Task: estimate the DFT (LDA) result for Bi12Sn3S19Cl2 [P31m] (far pair) (remark: doubtful: it includes the strain energy of another functional's geometry).
Answer: interaction energy of the pair (negative for attraction) 0.379 eV

Q: What does DFT-r2SCAN give for Fe_Cu in TaCo4Cu intermetallic [F-43m] (1 in 4)?
A: The substitution energy is -0.38 eV.